compound	case	theory	remark	minimum energy thermochemically required for the reaction at 0 K [eV]
the gas-phase dissociative ionization e⁻ + WF4(OH) → WF3(OH)⁺ + F + 2 e⁻	-	CCSD(T)//ωB97X-D3(BJ)	not checked against measurements	13.16
gas-phase reaction e + Ni(CO)3(NH3) → NH3⁺ + Ni(CO)3 + 2e	-	CCSD(T)//ωB97X-D3(BJ)	not checked against measurements; some of this molecule's thresholds have a large triples correction	10.95
the gas-phase dissociative ionization e⁻ + SnCl3(hfac) → SnCl2(hfac)⁺ + Cl + 2 e⁻	hfac: hexafluoroacetylacetonato	r2SCAN-D4//ωB97X-D3(BJ)	not checked against measurements	10.95
gas-phase dissociative ionization e⁻ + SbMe2(NHtBu) → SbMe2⁺ + NHtBu + 2 e⁻	-	PBE0-D3(BJ)//ωB97X-D3(BJ)	not checked against measurements	9.96
the gas-phase dissociative ionization e⁻ + ZnEt2(NH3) → ZnEt(NH3)⁺ + C2H5 + 2 e⁻	-	CCSD(T)//ωB97X-D3(BJ)	not checked against measurements	7.88
gas-phase dissociative ionization e⁻ + SiMe3(NMe2) → SiMe3 + NMe2⁺ (rearranged) + 2 e⁻	-	ωB97M-V//ωB97X-D3(BJ)	not checked against measurements	9.89
gas-phase ion-pair formation e⁻ + MnCp(CO)(OH2) → MnCp(OH2)⁻ (as loosely held pieces) + CO⁺ + e⁻	-	ωB97M-V//ωB97X-D3(BJ)	not checked against measurements; a ground state's spin is unsure	14.07
gas-phase dissociative ionization e⁻ + Hf(NHMe)(NMe2)3 → Hf(NHMe)(NMe2)2⁺ + NMe2 + 2 e⁻	-	PBE0-D3(BJ)//ωB97X-D3(BJ)	not checked against measurements	9.23